First-principles data

ScGaO3 (R-3, #148) by SCAN (remark: doubtful: it includes the strain energy of another functional's geometry) -> formation energy from the elements -2.97 eV per atom
Lu2InSn3O6 (C2/m), -1% biaxial strain in the (010) plane by DFT (r2SCAN) -> volume per atom 16.1 Å3/atom
TiRhAs (F-43m, #216) by DFT (PBEsol) -> ε_s 26.2
AuSbO2 (P21/m, #11) by OFR2 -> m_e* 0.56 m₀
ZnS (P63mc, #186), at p = 5 GPa by DFT (r2SCAN) -> ε_s 7.9; vs observed: ZnS (cubic, F-43m) at ambient pressure: static permittivity = 8.2 (single crystal, free (constant stress))
Ta3Ti3N4 (P4mm, #99) by r2SCAN+SOC -> density of states within about 0.2 eV of the Fermi energy 0.462 states/eV per atom
BaZrS3 (Cmmm, #65) by TASK (remark: doubtful) -> m_e* 0.35 m₀
CsLiZnO2 (I-4m2, #119) by WC -> formation energy from the elements -1.54 eV per atom
YCu4Ga2 (I4/mmm, #139), cell parameters taken from YCu4Al2 by DFT (PBEsol) -> room-temperature resistivity 18.0 μΩ cm
kesterite Cu2NiGeS4 by PET-OMat-S (machine-learned potential) -> B_0 76 GPa
Rh2PtCoAl4 (R-3m, #166) by PBEsol+DMFT -> max. long-lived d moment (PM state) 0.629 μB, largest instantaneous d-electron local moment 1.422 μB, quasiparticle mass enhancement factor m*/m_b 1.685
ordered GaAs0.8Sb0.2 (Cm, #8) by MACE-MPA-0 (machine-learned potential) -> B_0 57 GPa
OsGa3 (P42/mnm), +2.4% biaxial strain in the (001) plane by DFT (r2SCAN) -> volume per atom 18.2 Å3/atom
Hg2CdTe3 (Imm2) by r2SCAN+SOC -> calculated VBM–CBM gap 0.00 eV
CsBeAs (P-6m2, #187) by hybrid DFT (HSE06) (remark: doubtful: it includes the strain energy of another functional's geometry) -> formation energy from the elements -0.40 eV per atom
Ga5PAs4 (Imm2) by DFT (PBEsol) -> volume per atom 22.1 Å3/atom